{"formula": "α-quartz SiO₂(0001) with a silanol number of 9.7 OH/nm² (all geminal)", "case": "etch step (*O)2SiF2 + ClF3(g) → (*O)SiF3 + *OClF2 (ClF3 breaking the Si-O back bond), in-plane cell area of 1.44 nm²", "xc": "transition-state theory on r2SCAN+rVV10", "remark": "this method missed its lab check on barriers; a lower path may exist", "log base 10 of the number of barrier crossings per second per open site from the gas at 25 °C and 1 Torr": -13.9, "log base 10 of the number of barrier crossings per second per open site from the gas at 250 °C and 1 Torr": -7.9, "log base 10 of the number of barrier crossings per second per open site from the gas at 600 °C and 1 Torr": -4.4, "common logarithm of the rate coefficient in s⁻¹ for crossing the barrier from the adsorbed state at 25 °C": -12.7, "common logarithm of the rate coefficient in s⁻¹ for crossing the barrier from the adsorbed state at 250 °C": -2.4, "common logarithm of the rate coefficient in s⁻¹ for crossing the barrier from the adsorbed state at 600 °C": 3.0}
{"formula": "bixbyite In₂O₃(111) with a bridging hydroxyl coverage of 3.4 OH/nm²", "case": "reaction O-Sn(tBu)(NMe2)2* + H2O → O-Sn(tBu)(NMe2)(OH)* + HNMe2 (co-reactant's ligand exchange; following O-H* + Sn(tBu)(NMe2)3 → O-Sn(tBu)(NMe2)2* + HNMe2; the grafted Sn is bonded to one O of the surface), surface supercell of 1.78 nm²", "xc": "transition-state theory on RPBE//r2SCAN+rVV10", "remark": "r2SCAN+rVV10 missed its lab check on barriers; a higher saddle may lie on the way", "decadic logarithm of the rate per available site in 1/s, from the gas phase over the barrier, at 1 Torr and 100 °C": -3.9, "decadic logarithm of the rate per available site in 1/s, from the gas phase over the barrier, at 1 Torr and 200 °C": -2.6, "decadic logarithm of the rate per available site in 1/s, from the gas phase over the barrier, at 1 Torr and 300 °C": -1.8, "decadic logarithm of the rate per available site in 1/s, from the gas phase over the barrier, at 1 Torr and 400 °C": -1.1, "log10 of the rate coefficient in s⁻¹ for crossing the barrier out of the adsorbed state at 100 °C": 2.0, "log10 of the rate coefficient in s⁻¹ for crossing the barrier out of the adsorbed state at 200 °C": 4.1}
{"formula": "(110) surface of germanium with every outermost atom terminated by a single hydrogen atom", "case": "etch step (*Ge)(*GeH)2Ge• + BCl3(g) → (*Ge)(*GeH)2GeCl + BCl2(g) (the dangling bond taking Cl from BCl3), in-plane cell area of 1.36 nm²", "xc": "transition-state theory on rev-vdW-DF2//r2SCAN+rVV10", "remark": "r2SCAN+rVV10 missed its lab check on barriers; semilocal DFT tends to lower or remove radicals' barriers; the products lie above the transition state", "log base 10 of the number of barrier crossings per second per open site from the gas at 25 °C and 1 Torr": -16.3, "log base 10 of the number of barrier crossings per second per open site from the gas at 250 °C and 1 Torr": -8.3, "log base 10 of the number of barrier crossings per second per open site from the gas at 600 °C and 1 Torr": -3.8, "common logarithm of the rate coefficient in s⁻¹ for crossing the barrier from the adsorbed state at 25 °C": -10.2, "common logarithm of the rate coefficient in s⁻¹ for crossing the barrier from the adsorbed state at 250 °C": -0.3, "common logarithm of the rate coefficient in s⁻¹ for crossing the barrier from the adsorbed state at 600 °C": 5.0}
{"formula": "diamond(001)-2×1, otherwise covered with H", "case": "reaction C2H2(g) → C2H2* (addition to dangling bonds; one C atom bonds to the bare site) at a bare C atom, H on an adjacent C, 1.01 nm² surface cell", "xc": "transition-state theory on ωB97M-V//r2SCAN+rVV10", "remark": "r2SCAN+rVV10 missed its lab check on barriers", "decadic logarithm of the rate per available site in 1/s, from the gas phase over the barrier, at 1 Torr and 700 °C": 2.9, "decadic logarithm of the rate per available site in 1/s, from the gas phase over the barrier, at 1 Torr and 900 °C": 3.0, "decadic logarithm of the rate per available site in 1/s, from the gas phase over the barrier, at 1 Torr and 1100 °C": 3.2}
{"formula": "Si(100)-(2×1):F with one F per dimer atom", "case": "etch step (*Si)2(*SiF)Si• + SF4(g) → (*Si)2(*SiF)SiF + SF3(g) (the dangling bond taking F from SF4), in-plane cell area of 1.18 nm²", "xc": "transition-state theory on HSE06-D3(BJ)//r2SCAN+rVV10", "remark": "this method missed its lab check on barriers; semilocal DFT tends to lower or remove radicals' barriers", "log base 10 of the number of barrier crossings per second per open site from the gas at 25 °C and 1 Torr": 0.3, "log base 10 of the number of barrier crossings per second per open site from the gas at 250 °C and 1 Torr": 1.1, "log base 10 of the number of barrier crossings per second per open site from the gas at 600 °C and 1 Torr": 1.8, "common logarithm of the rate coefficient in s⁻¹ for crossing the barrier from the adsorbed state at 25 °C": 8.4, "common logarithm of the rate coefficient in s⁻¹ for crossing the barrier from the adsorbed state at 250 °C": 10.6, "common logarithm of the rate coefficient in s⁻¹ for crossing the barrier from the adsorbed state at 600 °C": 11.8}
{"formula": "otherwise unpassivated GaN(112̄0) surface", "case": "reaction H2(g) + C2H5* → H* + C2H6(g) (exchange with a surface group; the molecule's H atom bonds to the surface group's C atom, and the rest of the molecule stays on the surface) at a surface Ga atom, H on an adjacent N, 1.14 nm² surface cell", "xc": "transition-state theory on r2SCAN+rVV10", "remark": "not checked against measurements", "decadic logarithm of the rate per available site in 1/s, from the gas phase over the barrier, at 1 Torr and 700 °C": -1.4, "decadic logarithm of the rate per available site in 1/s, from the gas phase over the barrier, at 1 Torr and 900 °C": -0.6, "decadic logarithm of the rate per available site in 1/s, from the gas phase over the barrier, at 1 Torr and 1100 °C": 0.0}
{"formula": "F-terminated Si₀.₅Ge₀.₅(100)-(2×1) with one F per dimer atom", "case": "etch step (*Ge)(*Si)(*SiF)GeF + HF(g) → (*Si)(*SiF)GeF2 + *GeH (HF breaking the Ge-Ge back bond), Ge centre, starting bond lengths Ge–F 1.75 Å, Ge–Si 2.40 Å, Ge–Si 2.47 Å, Ge–Ge 2.43 Å, 2.43 Å bond cleaved, surface area per cell 1.22 nm²", "xc": "transition-state theory on HSE06-D3(BJ)//r2SCAN+rVV10", "remark": "r2SCAN+rVV10 missed its lab check on barriers; one random arrangement of the alloy", "log base 10 of the number of barrier crossings per second per open site from the gas at 25 °C and 1 Torr": -20.3, "log base 10 of the number of barrier crossings per second per open site from the gas at 250 °C and 1 Torr": -10.3, "log base 10 of the number of barrier crossings per second per open site from the gas at 600 °C and 1 Torr": -4.9, "common logarithm of the rate coefficient in s⁻¹ for crossing the barrier from the adsorbed state at 25 °C": -17.6, "common logarithm of the rate coefficient in s⁻¹ for crossing the barrier from the adsorbed state at 250 °C": -4.7, "common logarithm of the rate coefficient in s⁻¹ for crossing the barrier from the adsorbed state at 600 °C": 2.2}
{"formula": "fivefold site on the (011̄2) surface of GaF₃", "case": "ligand transfer F* + SiCl3(CH3) → Cl* + SiFCl2(CH3), which hands Cl to a top Ga atom (originally bonded to 5 F), cell area 2.01 nm²", "xc": "transition-state theory on HSE06-D3(BJ)//r2SCAN+rVV10", "remark": "r2SCAN+rVV10 missed its lab check on barriers", "log10 of the rate in s⁻¹ at which a free site reacts over the barrier with the gas at 1 Torr, 150 °C": 3.0, "log10 of the rate in s⁻¹ at which a free site reacts over the barrier with the gas at 1 Torr, 250 °C": 2.4, "log10 of the rate in s⁻¹ at which a free site reacts over the barrier with the gas at 1 Torr, 350 °C": 2.0, "log10 of the unimolecular rate constant in s⁻¹ at 150 °C, adsorbed state to transition state": 6.7, "log10 of the unimolecular rate constant in s⁻¹ at 250 °C, adsorbed state to transition state": 7.7, "log10 of the unimolecular rate constant in s⁻¹ at 350 °C, adsorbed state to transition state": 8.4}
{"formula": "bare cubic zinc-blende ZnS(110)", "case": "etch step CCl4(g) → CCl3 (near the surface, with no covalent bond to it) + Cl (on 1 Zn), where the CCl3 is held as a cation (CCl4 breaking its C-Cl bond), cell area 1.22 nm²", "xc": "transition-state theory on rev-vdW-DF2//r2SCAN+rVV10", "remark": "not checked against measurements; the saddle may be that of another motion", "log10 of the rate in s⁻¹ at which a free site reacts over the barrier with the gas at 1 Torr, 25 °C": -7.3, "log10 of the rate in s⁻¹ at which a free site reacts over the barrier with the gas at 1 Torr, 250 °C": -3.1, "log10 of the rate in s⁻¹ at which a free site reacts over the barrier with the gas at 1 Torr, 600 °C": -0.7, "log10 of the unimolecular rate constant in s⁻¹ at 25 °C, adsorbed state to transition state": -2.4, "log10 of the unimolecular rate constant in s⁻¹ at 250 °C, adsorbed state to transition state": 4.3, "log10 of the unimolecular rate constant in s⁻¹ at 600 °C, adsorbed state to transition state": 7.9}
{"formula": "β-Si₃N₄(0001) terminated with 6.0 NH₂ and 6.0 NH groups per nm²", "case": "reaction N-Si(SiCl3)Cl2* + N2H4 → N-Si(SiCl3)Cl(NHNH2)* + HCl (co-reactant's ligand exchange; following N-H* + Si2Cl6 → N-Si(SiCl3)Cl2* + HCl; the grafted Si is bonded to one NH of the surface; SiCl3 = trichlorosilyl), surface supercell of 1.50 nm²", "xc": "transition-state theory on RPBE//r2SCAN+rVV10", "remark": "r2SCAN+rVV10 missed its lab check on barriers; a higher saddle may lie on the way", "decadic logarithm of the rate per available site in 1/s, from the gas phase over the barrier, at 1 Torr and 100 °C": -8.7, "decadic logarithm of the rate per available site in 1/s, from the gas phase over the barrier, at 1 Torr and 200 °C": -6.5, "decadic logarithm of the rate per available site in 1/s, from the gas phase over the barrier, at 1 Torr and 300 °C": -5.0, "decadic logarithm of the rate per available site in 1/s, from the gas phase over the barrier, at 1 Torr and 400 °C": -3.9}
{"formula": "hydroxylated rutile SnO₂(110) at terminal and bridging OH coverages of 4.7 and 4.7 per nm²", "case": "reaction O-InEt2* + H2O → O-InEt(OH)* + C2H6 (co-reactant's ligand exchange; following O-H* + InEt3 → O-InEt2* + C2H6; the grafted In is bonded to one O and one OH of the surface), surface supercell of 1.29 nm²", "xc": "transition-state theory on RPBE//r2SCAN+rVV10", "remark": "r2SCAN+rVV10 missed its lab check on barriers; a higher saddle may lie on the way; sensitive to the slab's thickness", "decadic logarithm of the rate per available site in 1/s, from the gas phase over the barrier, at 1 Torr and 100 °C": -7.2, "decadic logarithm of the rate per available site in 1/s, from the gas phase over the barrier, at 1 Torr and 200 °C": -5.3, "decadic logarithm of the rate per available site in 1/s, from the gas phase over the barrier, at 1 Torr and 300 °C": -4.0, "decadic logarithm of the rate per available site in 1/s, from the gas phase over the barrier, at 1 Torr and 400 °C": -3.1, "log10 of the rate coefficient in s⁻¹ for crossing the barrier out of the adsorbed state at 100 °C": -0.4, "log10 of the rate coefficient in s⁻¹ for crossing the barrier out of the adsorbed state at 200 °C": 2.4}